DFT results

| Compound | Space group | Functional | Remark | Energy of mixing from Ba3LaO4 and Sr3LaO4 in the C2/m structure [meV/atom] |
|---|---|---|---|---|
| Ba2SrLaO4 | C2/m | AM05 | doubtful: it includes the strain energy of another functional's geometry | -9.032 |